Calculated properties

Crystal; Space group; Case; Method; Remark; net spin moment [μB/atom]
orthorhombic Au2ScTi; Pmma; -; PBEsol; doubtful; 0.11
tetragonal HfMnPt2; I4/mmm; -; LDA; -; 0.88
monoclinic AlPrSe2; Pm; cell parameters taken from PrGaSe2; r2SCAN; -; 0.52
tetragonal GaNi2Pt; P4/mmm; -; r2SCAN+SOC; -; 0.24
tetragonal CoDySi3; I4mm; cell parameters taken from DyIrSi3; HSE06; -; 0.99
Fe4Pd6ZnAg; I4/mmm; -; AM05; -; 1.14
tetragonal MnPt8; I4/mmm; -; vdW-DF-cx; -; 0.50
Rb2VF4; I4/mmm; -0.5% biaxial strain in the (001) plane; EV93; -; 0.00